Task: estimate the DFT (r2SCAN) result for an O atom (bonded to 1 In and 3 Zn at 1.89 to 2.27 Å) in amorphous In-Ga-Zn oxide (In:Ga:Zn = 2:1:3) (defect-free, quenched sample 3) (remark: such values missed their lab check; a learned potential made the glass).
Answer: NQCC C_Q for ¹⁷O 1.91 MHz and electric-field-gradient (EFG) asymmetry η 0.66